Calculated properties

1. bare Ru(0001), reaction Ti(NMe2)4 → C8H23N4Ti* + H* (by C-H scission; Ti(NMe2)4 = tetrakis(dimethylamido)titanium) at a full inhibitor layer of acetic acid (bound by AcOH → C2H3O2* + ½ H2; 7.6 per nm²), less one molecule per cell,, 1.57 nm² cell: r2SCAN+rVV10 (remark: not checked against measurements; a product has no bond to the surface, and might desorb) reaction energy (from the separated reactants to the adsorbed products) 0.12 eV
2. MoOCl₄ adsorbed on a-Si₂N₂O (1.7 NH₂ nm⁻², 3.4 OH nm⁻², 3.4 NH nm⁻²), coverage 0.85 per nm², intact: r2SCAN+rVV10 (remark: not checked against measurements; the gap nearly closes, so it's sensitive to the cell and method; one small patch, and a learned potential made the glass; the surface is metastable, as it has a lower form) adsorption energy (negative if bound) -1.14 eV